## lithium yttrium iodide (LiYI₄) [#12]
r2SCAN+D3(BJ) results
V/N: 37 Å³ per atom